When the gas-phase reaction AlH2Cp → AlHCp + H is calculated with a collision-limit estimate on PBE0-D3(BJ) with Lindemann falloff (remark: not checked against measurements), the log10 of an upper bound on the rate constant in s⁻¹ (300 °C, in 100 Pa of N2) is -11.8.

When the gas-phase reaction BH2OC(CH3)(CHC(CH3)(O)) → BHOC(CH3)(CHC(CH3)(O)) + H is calculated with a collision-limit estimate on ωB97M(2)//PBE0-D3(BJ) with Lindemann falloff (remark: not checked against measurements), the log10 of an upper bound on the rate constant in s⁻¹ (300 °C, in 100 Pa of N2) is -6.4.

When the gas-phase reaction Si(CH3)3(N(CH3)2) → Si(CH3)3(N(CH2)(CH3)) + H is calculated with a collision-limit estimate on PBE0-D3(BJ) with Lindemann falloff (remark: not checked against measurements), the log10 of an upper bound on the rate constant in s⁻¹ (300 °C, in 100 Pa of N2) is -15.7.

When the gas-phase reaction Sc(Me-amd)3 → Sc(Me-amd)2 + Me-amd (Me-amd: N,N'-dimethylacetamidinate) is calculated with a collision-limit estimate on r²SCAN-D4//PBE0-D3(BJ) with Lindemann falloff (remark: not checked against measurements), the log10 of an upper bound on the rate constant in s⁻¹ (300 °C, in 100 Pa of N2) is -19.7.